Simulation summary

1. TiNbGeC [No. 187]: r2SCAN formation energy -0.74 eV/atom
2. LaPdAuAl$_{2}$ [No. 129]: r2SCAN resistivity times mean free path along worst axis 22.1 ×10⁻¹⁶ Ω m²
3. LaNiSi2 [Cmmm]: r2SCAN reflectance (450 nm) 46 %, reflectance (550 nm) 53 %, reflectance (633 nm) 54 %, reflectance (650 nm) 53 %
4. MgCuIn$_{3}$ [No. 14]: r2SCAN states at the Fermi level per eV per atom of its element (Cu 3d) 0.067, states at the Fermi level per eV per atom of its element (In 5s) 0.10, states at the Fermi level per eV per atom of its element (In 5p) 0.30
5. YRhIrB$_{2}$ [No. 119]: r2SCAN electrons per atom (filled shells, B 2p) 2.5, band centre from the Fermi level (filled shells, B 2p) -4.08 eV
6. BaCoCl₄ [I4₁/amd]: r2SCAN+U+rVV10 largest spin moment within a sphere 2.59 μB
7. Ag$_{6}$Cu$_{6}$Sb$_{4}$SeS$_{12}$ [No. 217]: r2SCAN magnetic moment 0.07 μB/atom
8. Zr$_{2}$TiInC [No. 123]: r2SCAN interband ε2 (0.5 eV) 28, interband ε2 (0.75 eV) 20, interband ε2 (1 eV) 15, interband ε2 (1.25 eV) 15, interband ε2 (1.5 eV) 15, interband ε2 (2 eV) 19
9. Rb$_{2}$TiPoS$_{2}$ [No. 63]: HSE06 calculated band gap 1.38 eV
10. AuTeCl [P21/c]: r2SCAN+rVV10 energy above hull 0.0 meV/atom, cohesive energy 2.94 eV/atom, density 7.42 g/cm³, formation energy with spin-orbit coupling -0.391 eV/atom
11. HfNb2Mo8 [C2/m]: r2SCAN states at Fermi level with spin-orbit coupling 0.50 per eV per atom
12. Sc$_{4}$InGa$_{3}$ [No. 25]: r2SCAN plasma frequency 3.26 eV, rms Fermi velocity 3.45 ×10⁵ m/s, resistivity times mean free path 17.3 ×10⁻¹⁶ Ω m², lowest plasma frequency 2.52 eV, highest plasma frequency 3.66 eV, resistivity times mean free path along best axis 13.1 ×10⁻¹⁶ Ω m²
13. V$_{5}$SiB$_{2}$ [No. 140]: r2SCAN shear modulus 186 GPa, Young's modulus 443 GPa, Poisson ratio 0.19, density 5.71 g/cm³, hydrostatic bulk modulus 239 GPa, universal anisotropy index 0.03
14. La2Al3Ge [Pmm2]: r2SCAN volume 24.6 Å³/atom
15. Ti$_{5}$Rh$_{4}$Cu [No. 123]: r2SCAN permittivity at 633 nm (ε1) 0.85, permittivity at 633 nm (ε2) 11
16. Ba$_{2}$MnTe$_{3}$ [No. 63]: r2SCAN+rVV10 mean Bader charge (Ba) 1.42 e, mean Bader charge (Mn) 0.86 e, mean Bader charge (Te) -1.23 e
17. Co$_{2}$V$_{2}$O$_{5}$(SeO$_{3}$)$_{2}$ [No. 11]: r2SCAN+U quadrupole coupling size (V) 4.72 MHz, highest NQR line (V) 0.905 MHz
18. HgCd2Te3 [Cmc21]: r2SCAN+rVV10 electron effective mass 0.07 m_e
19. AgBiOS [No. 54]: r2SCAN nearest neighbours (Bi–O) 2.32 Å, nearest neighbours (Ag–S) 2.48 Å
20. YIrSn$_{2}$ [No. 63]: r2SCAN electrons per atom (filled shells, Y 4d) 2.1, band centre from the Fermi level (filled shells, Y 4d) -3.01 eV, electrons per atom (filled shells, Ir 5d) 8.2, band centre from the Fermi level (filled shells, Ir 5d) -3.10 eV, electrons per atom (filled shells, Sn 5s) 1.3, band centre from the Fermi level (filled shells, Sn 5s) -8.30 eV
21. Cs$_{3}$NaPb$_{4}$ [No. 63]: r2SCAN electron mass (along b) 0.33 m_e, electron mass (along c) 0.46 m_e, electron mass (along a) 0.69 m_e
22. SnGeMoO$_{6}$ [No. 102]: r2SCAN field gradient Vzz (Mo) -15.4 ×10²¹ V/m², field gradient's asymmetry (Mo) 0.61, quadrupole coupling size (Mo) 8.20 MHz, highest NQR line (Mo) 2.31 MHz
23. PuAl3 [Pm-3m]: r2SCAN electrons per atom (filled shells, Pu 6d) 3.3, band centre from the Fermi level (filled shells, Pu 6d) -2.61 eV, electrons per atom (filled shells, Pu 5f) 5.4, band centre from the Fermi level (filled shells, Pu 5f) -0.86 eV, electrons per atom (filled shells, Al 3p) 1.7, band centre from the Fermi level (filled shells, Al 3p) -2.70 eV
24. C$_{14}$H$_{12}$Br$_{2}$O$_{2}$ [No. 2]: r2SCAN+rVV10 electron effective mass 17.00 m_e